Au₃Bi₂CsK₂ in R-3m / SevenNet-l3i5 (machine-learned potential) (remark: without LO-TO splitting) / ω_max(Γ): 160 cm-1
At₃CaNa in P6₃/mmc, at 1 GPa / r²SCAN (remark: without LO-TO splitting) / ω_max(Γ): 246 cm-1
L21 Co₂MnSn, +3.38% shear strain between [110] and [001] / HSE12s (remark: doubtful; without LO-TO splitting) / ω_max(Γ): 222 cm-1
Cs2IrClBr5 in I4mm / PBEsol (remark: without LO-TO splitting) / ω_max(Γ): 303 cm-1
GaMn₃ in Fm-3m / r²SCAN (remark: without LO-TO splitting) / ω_max(Γ): 218 cm-1
C₂CaRh₂ in Fddd / MACE-MPA-0 (machine-learned potential) (remark: without LO-TO splitting) / ω_max(Γ): 614 cm-1
O in Cmcm / rVV10 (remark: without LO-TO splitting) / ω_max(Γ): 1512 cm-1
CdHgTe₅Zn₃ in Imm2 / PET-OMAD-S (machine-learned potential) (remark: without LO-TO splitting) / ω_max(Γ): 191 cm-1
PbCd3S4 in Cm, on the lattice of PbCd3Se4 / HSE06 (remark: without LO-TO splitting) / ω_max(Γ): 262 cm-1
CdHgSe₂ in Cm, +0.75% biaxial strain in the (001) plane / PET-MAD-S 1.6+D3(BJ) (machine-learned potential) (remark: without LO-TO splitting) / ω_max(Γ): 185 cm-1
CaO₈Sc₄Sr in F-43m, +0.75% biaxial strain in the (110) plane / PBEsol (remark: without LO-TO splitting) / ω_max(Γ): 630 cm-1
BeAgVO4 in I-4 / LDA (remark: without LO-TO splitting) / ω_max(Γ): 890 cm-1
O₈Sr₃V₂ in R-3m, -3% biaxial strain in the (10-10) plane / PBEsol (remark: without LO-TO splitting) / ω_max(Γ): 925 cm-1
Cd₂P₄SiSn in I-4, +1.2% biaxial strain in the (110) plane / PBEsol (remark: without LO-TO splitting) / ω_max(Γ): 446 cm-1
CsLaSe₂ in P-3m1 / r²SCAN (remark: without LO-TO splitting) / ω_max(Γ): 163 cm-1
HgPb₂Se₅Sn₂ in Cm, on the lattice of Pb2Sn2HgS5 / PBEsol (remark: without LO-TO splitting) / ω_max(Γ): 215 cm-1